Simulation summary

| crystal | symmetry | functional | result |
|---|---|---|---|
| NiAu2InO6 | C2/c | r2SCAN+U | electron mass (at 10° from [101]) 4.0 m_e; electron mass (at 25° from c) 5.4 m_e; electron mass (along b) 18 m_e |
| FeHfTaO6 | P42nm | r2SCAN+U | electron mass (in the ab plane) 20 m_e; electron mass (along c) 7.6 m_e |
| Y3Ga5HfO14 | P321 | r2SCAN meta-GGA | electron mass (in the ab plane) 0.46 m_e; electron mass (along c) 0.35 m_e |
| C9H9F3N4O4 | P-1 | r2SCAN+rVV10 | electron mass (at 4° from a) 2.8 m_e; electron mass (at 4° from the normal to the ac plane) 46 m_e |
| Li4SBr2 | P4122 | r2SCAN meta-GGA | electron mass (in the ab plane) 0.43 m_e; electron mass (along c) 0.42 m_e |
| Bi6Ti3WO18 | P1 | r2SCAN meta-GGA | electron mass (along b) 0.70 m_e; electron mass (along a) 1.6 m_e |
| K3Ce2TiS6 | C2/m | r2SCAN+rVV10 | electron mass (along c) 2.4 m_e; electron mass (along b) 3.8 m_e; electron mass (normal to the bc plane) 5.2 m_e |
| RbNbO3 | P4mm | r2SCAN meta-GGA | electron mass (in the ab plane) 0.36 m_e |
| Rb2Nd2US6 | C2/m | r2SCAN+rVV10 | electron mass (along a) 2.1 m_e; electron mass (along b) 3.0 m_e |
| Os2OF8 | C2/m | r2SCAN+rVV10 | electron mass (at 4° from the normal to the ab plane) 2.4 m_e; electron mass (at 4° from a) 34 m_e |
| C17H13N3O2S | P-1 | r2SCAN+rVV10 | electron mass (along a) 1.8 m_e; electron mass (at 3° from the normal to the ac plane) 38 m_e |
| Rb3Mn2GeCl9 | P-3m1 | r2SCAN+U+rVV10 | electron mass (in the ab plane) 0.51 m_e; electron mass (along c) 0.98 m_e |
| Ba3CrO6 | Cmc21 | r2SCAN meta-GGA | electron mass (along b) 15 m_e; electron mass (along a) 18 m_e; electron mass (along c) 28 m_e |
| K2Na3TlCl6 | C2/m | r2SCAN+rVV10 | electron mass (along b) 0.62 m_e; electron mass (along c) 0.72 m_e |
| Tl4SiSe4 | C2/c | r2SCAN+rVV10 | electron mass (along b) 0.34 m_e; electron mass (at 3° from a) 0.61 m_e; electron mass (at 3° from the normal to the ab plane) 3.1 m_e |
| ordered Ba0.5Sr0.5CO3 | C2/c | r2SCAN meta-GGA | electron mass (along b) 0.76 m_e; electron mass (at 19° from the normal to the bc plane) 0.82 m_e; electron mass (at 19° from c) 8.2 m_e |
| CsH2F3 | P2_12_12_1 | r2SCAN meta-GGA | electron mass (along b) 0.50 m_e; electron mass (along c) 0.52 m_e; electron mass (along a) 0.54 m_e |
| C13H19NO3 | P2_1 | r2SCAN+rVV10 | electron mass (along a) 1.2 m_e; electron mass (along b) 1.7 m_e |
| Tutton salt Rb2Zn(SO4)2·6H2O | - | r2SCAN meta-GGA | electron mass (at 6° from c) 0.50 m_e; electron mass (at 6° from the normal to the bc plane) 0.52 m_e; electron mass (along b) 0.53 m_e |
| CsTlSiSeS2 | C2/m | r2SCAN+rVV10 | electron mass (at 3° from [10−1]) 0.74 m_e; electron mass (along b) 1.1 m_e; electron mass (at 19° from [101]) 2.0 m_e |
| CsMnS2 | C2/m | r2SCAN+rVV10 | electron mass (along b) 0.67 m_e; electron mass (normal to the ab plane) 1.7 m_e; electron mass (along a) 2.9 m_e |
| CaFeSn2O6 | P4_2/nmc | r2SCAN+U | electron mass (in the ab plane) 0.29 m_e; electron mass (along c) 0.33 m_e |
| Rb5TaTl2As4 | Pnma | r2SCAN+rVV10 | electron mass (along b) 1.4 m_e; electron mass (along c) 4.6 m_e; electron mass (along a) 6.6 m_e |
| Sr3Ga3N5 | P-1 | r2SCAN meta-GGA | electron mass (at 36° from c) 0.21 m_e; electron mass (at 35° from the normal to the bc plane) 0.24 m_e; electron mass (at 22° from b) 0.27 m_e |